Computed values

DFT (LDA) run on Mg4IrCuIn2 (P-6m2) finished: near-Fermi-level density of states (DOS, window half-width ≈ 0.2 eV) = 0.368 states/eV per atom
DFT-PBEsol run on Zr2VC3 (Immm) finished: near-Fermi-level density of states (DOS, window half-width ≈ 0.2 eV) = 0.373 states/eV per atom, Hill shear modulus = 174.6 GPa, polycrystalline Young's modulus (Hill) = 425.8 GPa, isotropically averaged Drude plasma energy = 4.290 eV, directionally averaged resistivity–mean free path product = 12.54 10⁻¹⁶ Ω m², ν_H = 0.219
DFT-HSE06 run on BaAu3Ag2 (P6/mmm, #191) finished: near-Fermi-level density of states (DOS, window half-width ≈ 0.2 eV) = 0.414 states/eV per atom
HISS run on CaAg2P (Cm, #8) finished: near-Fermi-level density of states (DOS, window half-width ≈ 0.2 eV) = 0.328 states/eV per atom, mean Fermi velocity ⟨v_F⟩ = 5.392 10⁵ m/s, Hill shear modulus = 12.02 GPa, polycrystalline Young's modulus (Hill) = 33.56 GPa, ν_H = 0.396, longitudinal sound velocity v_l (polycrystalline) = 3.663 km/s
r2SCAN+rVV10 run on MgNi2AuN (P4/mmm, #123) finished: near-Fermi-level density of states (DOS, window half-width ≈ 0.2 eV) = 0.653 states/eV per atom
rSCAN run on Ru2PtAl3 (P4/mmm, #123) finished: near-Fermi-level density of states (DOS, window half-width ≈ 0.2 eV) = 0.403 states/eV per atom
r2SCAN+SOC run on MgLaZn (P-62m) finished: near-Fermi-level density of states (DOS, window half-width ≈ 0.2 eV) = 0.805 states/eV per atom
DFT (LDA) run on Ti3TaN (Pm-3m, #221) finished: near-Fermi-level density of states (DOS, window half-width ≈ 0.2 eV) = 0.540 states/eV per atom
DFT-PBEsol run on ZrPd5As (P4/mmm, #123) finished: near-Fermi-level density of states (DOS, window half-width ≈ 0.2 eV) = 0.361 states/eV per atom, Hill shear modulus = 56.19 GPa, polycrystalline Young's modulus (Hill) = 152.4 GPa, C11 = 230.8 GPa, C12 = 157.9 GPa, C13 = 145.2 GPa
DFT-HSE06 run on Zn3SnO (Pm-3m, #221) finished: near-Fermi-level density of states (DOS, window half-width ≈ 0.2 eV) = 0.274 states/eV per atom
DFT-HSE06 run on SrLa2Ag (P4mm) finished: near-Fermi-level density of states (DOS, window half-width ≈ 0.2 eV) = 1.022 states/eV per atom
DFT-HSE06 run on Y2GaGe (Amm2, #38) finished: near-Fermi-level density of states (DOS, window half-width ≈ 0.2 eV) = 0.530 states/eV per atom, mean Fermi velocity ⟨v_F⟩ = 4.117 10⁵ m/s
DFT-PBEsol run on CuZnIn (F-43m, #216) finished: near-Fermi-level density of states (DOS, window half-width ≈ 0.2 eV) = 0.328 states/eV per atom, mean Fermi velocity ⟨v_F⟩ = 12.79 10⁵ m/s, Hill shear modulus = 25.27 GPa, polycrystalline Young's modulus (Hill) = 68.79 GPa, C11 = 114.0 GPa, C12 = 66.93 GPa
rMS-RPBEl run on WAlO4 (Cmmm) finished: near-Fermi-level density of states (DOS, window half-width ≈ 0.2 eV) = 0.202 states/eV per atom
DFT-HSE06 run on V3Mo2 (I4/mmm, #139) finished: near-Fermi-level density of states (DOS, window half-width ≈ 0.2 eV) = 0.803 states/eV per atom
DFT-r2SCAN run on TaPd2Al (P4/mmm) finished: near-Fermi-level density of states (DOS, window half-width ≈ 0.2 eV) = 0.589 states/eV per atom, mean Fermi velocity ⟨v_F⟩ = 5.539 10⁵ m/s
DFT-r2SCAN run on NbVW (P-3m1), +1.8% shear strain between [0001] and [1-100] finished: near-Fermi-level density of states (DOS, window half-width ≈ 0.2 eV) = 1.102 states/eV per atom, energy relative to the unstrained structure = 0.764 meV per atom, τ = 0.941 GPa
DFT-r2SCAN run on AlP (aluminum monophosphide) (I4mm, #107) finished: near-Fermi-level density of states (DOS, window half-width ≈ 0.2 eV) = 0.262 states/eV per atom, mean Fermi velocity ⟨v_F⟩ = 6.610 10⁵ m/s
DFT-r2SCAN run on HfReB2 (Amm2) finished: near-Fermi-level density of states (DOS, window half-width ≈ 0.2 eV) = 0.400 states/eV per atom, mean Fermi velocity ⟨v_F⟩ = 4.680 10⁵ m/s, isotropically averaged Drude plasma energy = 4.976 eV, directionally averaged resistivity–mean free path product = 10.88 10⁻¹⁶ Ω m²
HISS run on La5Te (P4/mmm, #123), on the lattice of Y5Te finished: near-Fermi-level density of states (DOS, window half-width ≈ 0.2 eV) = 0.811 states/eV per atom
DFT-PBEsol run on ScCu2Sn3 (P6/mmm, #191) finished: near-Fermi-level density of states (DOS, window half-width ≈ 0.2 eV) = 0.658 states/eV per atom, C11 = 74.00 GPa, C12 = 83.27 GPa, C13 = 51.90 GPa, C33 = 145.0 GPa, C44 = -12.34 GPa
DFT (LDA) run on CoAlSi (P21/m) finished: near-Fermi-level density of states (DOS, window half-width ≈ 0.2 eV) = 0.473 states/eV per atom, Hill shear modulus = 88.16 GPa, polycrystalline Young's modulus (Hill) = 223.2 GPa, ν_H = 0.266, longitudinal sound velocity v_l (polycrystalline) = 7.542 km/s, transverse acoustic velocity v_T in polycrystalline form = 4.259 km/s
DFT-HSE06 run on Ti2AlN MAX phase, +1% uniaxial strain along [1-100] finished: near-Fermi-level density of states (DOS, window half-width ≈ 0.2 eV) = 0.355 states/eV per atom, energy relative to the unstrained structure = 1.253 meV per atom, uniaxial stress σ (positive in tension) = 3.155 GPa
HSEsol+SOC run on TaWMo2N4 (Amm2, #38) finished: near-Fermi-level density of states (DOS, window half-width ≈ 0.2 eV) = 0.330 states/eV per atom